Calculated properties

crystal	symmetry	case	method	remark	calculated band gap [eV]	lab value
HgGeS	No. 156	-	DFT-HSE06	-	1.0	-
Tl2BaSn2Te4	C2/m	-3% uniaxial strain along [010]	DFT-r2SCAN	-	0.4	-
B4 zinc oxide	-	uniaxially strained by +1% along [1-100]	HISS	-	3.5	unstrained ZnO (wurtzite, P63mc): band gap 3.37 eV
Co2NiAl3	P4/mmm	-	DFT-r2SCAN	-	0.0	-
ordered InTe0.5Se0.5	No. 8	-	r²SCAN+D3(BJ)	-	0.8	-
Al4N3Sb	No. 25	lattice parameters set to Al4N3As values	DFT (LDA)	-	0.0	-
Ag2TiS3	No. 9	-	DFT-PBEsol	-	0.9	-
cadmium selenide (CdSe)	No. 152	-	DFT-HSE06	doubtful	0.8	CdSe (phase not stated): band gap 1.74 eV (bulk, direct)
ordered Cd0.25Hg0.75Te	No. 160	at 0.5 gigapascals	HISS	-	0.6	-
Sr4SnPbO8	C2/m	-	RS-DDH	-	4.2	-
ordered Cs0.5Rb0.5SiH2	No. 1	-	DD-r²SCANH	-	4.0	-
rhombohedral aluminum carbide	No. 166	-	RS-DDH	-	2.2	band gap 2.0 eV (approximate value)
ordered Cs0.5Rb0.5In0.5Ga0.5O2	No. 82	at 6 gigapascals	DFT-HSE06	-	4.2	-
potassium sulfate (K2SO4)	No. 139	-	DFT-HSE06	-	1.7	-
Ba6ZrS8	No. 225	-	DFT-HSE06	-	3.2	-
Cd4S2SeTe	P-4m2	-	DFT-PBEsol	-	0.4	-